Calculated properties

Compound, Space group, System, Functional, Remark, Result
carbon (C), "Fd-3m, #227", "Ni in an interstitial position, charge state +1, 1 unpaired electron", r²SCAN, "rough, as its electronic state depends on the k-points; rough, as an atom is too loosely held to be harmonic", radial force constant of the shortest Ni–C pair 34.3 eV/Å²; radial force constant kr between Ni and each of the 2nd to 3rd closest neighbouring C atoms 23.3 eV/Å²; bond-stretching force constant k between Ni and its 4th through 5th closest C atoms 18.8 eV/Å²; bond-stretching force constant k between Ni and its 6th through 7th closest C atoms 11.8 eV/Å²; bond-stretching force constant k between Ni and its 8th through 9th closest C atoms 7.6 eV/Å²
Zr at the coincidence interface of Mo(110) with Si-terminated 3C-SiC(111), -, "one solute atom per 0.84 nm², matched at 6:5 surface cells, rotated by 19.5°, SiC strained by 2.3% and 0.2%", r²SCAN, "this method missed its lab check; an idealized interface, with no sites tried inside the SiC; includes a transfer of charge that parted faces wouldn't have", "Δ(2γ_int) per solute atom in the Rice-Wang model, solute on the SiC fracture surface (negative = embrittling) 0.87 eV; W_sep(segregated) − W_sep(clean) per unit area, solute on the SiC fracture surface 0.17 J/m²"
niobium (Nb), "Im-3m, #229", "germanium replacing niobium at the pure screw (1/2)⟨111⟩ dislocation, 1/2⟨111⟩ dislocation, line along ⟨111⟩, one defect every 8.5 Å along the dislocation", GGA-PBEsol, the same calculation in r2SCAN missed its lab check in other metals, dislocation binding energy Eb (Eb > 0 means attraction) 0.16 eV
"Se_As substitution at an As dangling-bond site (one As, one Ga and one In back-bond) near the Al2O3/As-terminated In0.5Ga0.5As(001) interface", -, "distance from interface 1 0.9 Å, within In0.5Ga0.5As, upper (001) face ending in As and adjoining Al2O3", TASK, one site in one model; includes a wider rearrangement of the stack; the same calculation in HSE06 missed its lab check, (0/-2) charge transition level above the VBM of In0.5Ga0.5As 0.23 eV